DFT results

## Cu2CdPbS2Te2 in Fmm2, #42, under 2 GPa
r2SCAN meta-GGA results
lattice parameter a: 8.359 angstrom
lattice constant b: 8.285 angstrom
c: 11.78 angstrom
volumetric mass density: 6.239 g/cm³
average nearest-neighbour interatomic distance: 2.434 angstrom
average distance from the Pb site to its 4 nearest neighbors: 2.739 angstrom

## Rh5Au in P4/mmm, #123
HSE06 hybrid DFT results
lowest ω_opt(Γ) (< 0 if imaginary): 73.86 cm^-1

## Mg2Zn4S5Se in Pmm2, #25
DFT (PBEsol) results
remark: without LO-TO splitting
highest-frequency Γ mode without LO–TO splitting: 324 cm^-1

## In4AlP4As in Imm2, #44, (010) biaxial strain, ε = -1.5%
DFT (PBEsol) results
E_strain: 4.611 meV/atom
mean in-plane stress (negative in compression): -1.997 GPa

## CsHS in P21/m, #11
r2SCAN meta-GGA results
remark: doubtful: two programs disagree under PBEsol
lowest ω_opt(Γ) (< 0 if imaginary): 21.67 cm^-1

## BaCaMg in Imma, #74
LAK results
DOS within ~0.2 eV of EF: 1.073 states/eV per atom

## SrCaY2Au4Zn4 in C2/m, #12, (001) biaxial strain, ε = -1.2%
r2SCAN meta-GGA results
E_strain: 2.047 meV/atom
mean in-plane stress (negative in compression): -1.213 GPa

## RaAlInTe4 in I222, #23, -2.4% strain applied along the [100] axis
r2SCAN+rVV10 results
E_strain: 3.361 meV/atom
tension-positive uniaxial stress: -1.187 GPa

## Cd2MnSe3 in P63mc, #186, in the unit cell of Cd2MnS3
HISS results
largest atomic spin magnetic moment: 4.524 μ_B

## MgScZn2 in Fm-3m, #225
r2SCAN-L results
volume per atom: 17.4 Å3/atom

## Mg2NiN2 in C2/m, +3% biaxial strain in the (001) plane
HSE06 hybrid DFT results
remark: doubtful
calculated direct band gap: 1.176 eV

## CsZnSb in P-6m2, #187
DFT (PBEsol) results
formation enthalpy: -0.38 eV/atom

## CoGe2 in Fm-3m, #225
optB88-vdW results
DOS within ~0.2 eV of EF: 0.494 states/eV per atom
Fermi velocity averaged over the Fermi surface: 5.816 10⁵ m/s

## CsRb2At3 in P-3m1, #164, (0001) biaxial strain, ε = -0.5%
DFT (PBEsol) results
remark: without LO-TO splitting
highest-frequency Γ mode without LO–TO splitting: 81 cm^-1

## Y4N2Br5Cl in Cm, #8
r2SCAN meta-GGA results
volumetric mass density: 4.386 g/cm³
average nearest-neighbour interatomic distance: 2.571 angstrom
lattice parameter a: 17.12 angstrom
lattice constant b: 3.863 angstrom
c: 11.01 angstrom
angle β between the conventional lattice vectors a and c: 121.7 degrees

## CoPt3 in Pm-3m, -3% biaxial strain in the (001) plane
DFT (PBEsol) results
remark: without LO-TO splitting
highest-frequency Γ mode without LO–TO splitting: 226 cm^-1

## SrSnF6 in R-3, #148, in the unit cell of BaSnF6
r2SCAN meta-GGA results
calculated direct band gap: 5.728 eV

## Cd3Zn4Se7 in R3m, #160, (0001) biaxial strain, ε = -2%
r2SCAN meta-GGA results
E_strain: 6.679 meV/atom
mean in-plane stress (negative in compression): -2.168 GPa

## VCoAs in P4/nmm, #129
PBEsol+SOC results
calculated band-gap energy: 0.00 eV

## V5Zn in Cmmm, #65
HSE06 hybrid DFT results
volume per atom: 13.3 Å3/atom

## SrCdZn2Sn in Imm2, #44
DFT (PBEsol) results
volume per atom: 22.9 Å3/atom

## LiTiNO in P-6m2
DFT-LDA results
compression modulus: 197 GPa

## MgY2O4 in Fd-3m, #227
DFT (PBEsol) results
static dielectric constant: 13.7

## SrIr2In2 in I4/mmm
HSE06 hybrid DFT results
compression modulus: 108 GPa

## In3Ga5Se5S3 in P3m1, #156, under 3 GPa
HSE06+D3(BJ) results
remark: without LO-TO splitting
highest-frequency Γ mode without LO–TO splitting: 346 cm^-1

## Hf2GeS4Se2 in Cm, -0.5% uniaxial strain along [010]
r2SCAN+D3(BJ) results
lowest ω_opt(Γ) (< 0 if imaginary): 57.57 cm^-1

## MgCdZn2TeSe3 in Cm, #8, strained +0.75% in shear between [010] and [001]
r2SCAN meta-GGA results
remark: without LO-TO splitting
highest-frequency Γ mode without LO–TO splitting: 295 cm^-1

## HfAuCuZn in F-43m, #216
HSE06 hybrid DFT results
DOS within ~0.2 eV of EF: 0.274 states/eV per atom
Fermi velocity averaged over the Fermi surface: 6.868 10⁵ m/s
Hill shear modulus: 32.66 GPa
Hill-averaged Young's modulus: 90.89 GPa
C11: 156.9 GPa
C12: 130.4 GPa

## ScSn in Cmcm, #63
BEEF-vdW results
lowest ω_opt(Γ) (< 0 if imaginary): 66.02 cm^-1

## Ga2Al4P3As3 in P3m1
r2SCAN meta-GGA results
electron band mass: 0.30 m_0

## Al6As5N in P31m, #157
rMS-RPBEl results
remark: doubtful: it includes the strain energy of another functional's geometry
formation enthalpy: -0.55 eV/atom

## MgGeAs2 in Pna21
r2SCAN meta-GGA results
volumetric mass density: 4.141 g/cm³
average nearest-neighbour interatomic distance: 2.469 angstrom
lattice parameter a: 7.017 angstrom
lattice constant b: 8.380 angstrom
c: 6.733 angstrom
average distance from the As site to its 4 nearest neighbors: 2.528 angstrom